Simulation summary

We ran DFT-PBEsol on Ga3AlP2As2 (R3m, no. 160) (+3% equibiaxial strain in (11-20), other strain components zero) and found that its computed smallest direct gap is 0.566 eV.

We ran DFT-r2SCAN on SrCuP (F-43m, no. 216) and found that its computed smallest direct gap is 0.622 eV.

We ran HISS on CaO2 (Cmcm, no. 63) and found that its computed smallest direct gap is 6.204 eV.

We ran SCAN0 on K2S2O5 (P2_1/m, no. 11) (-2.25% (001) biaxial strain) and found that its computed smallest direct gap is 5.973 eV.